Simulation summary

* iridium (Fm-3m), Cl-O pair (both atoms off-center substitutionals on Ir sites), 108-site supercell: r2SCAN (remark: the two sharing one site, which wasn't tried, may be lower) d(Cl–O) in the lowest-energy structure found 2.69 Å